Computed values

Task: estimate the r²SCAN+rVV10 with HSE06 band edges result for P incorporated on the Si sublattice (PSi) in Cd₂GeSiAs₄ (space group I-4, No. 82).
Answer: trap level E_t − E_v (0/+1) 1.00 eV and trap depth E_c − E_t (0/+1) 0.01 eV